First-principles data

We ran r²SCAN on orthorhombic Tl2GeF4 (space group Fmm2, orthorhombic) and found that its average net Bader charge per Tl atom is 0.85 e, its average net Bader charge per Ge atom is 1.47 e and its average net Bader charge per F atom is -0.79 e.

When tetragonal Mg3Pd2Sn (space group P4/mmm, tetragonal) is calculated with r²SCAN, the average net Bader charge per Mg atom is 1.56 e, the average net Bader charge per Pd atom is -1.83 e and the average net Bader charge per Sn atom is -1.00 e.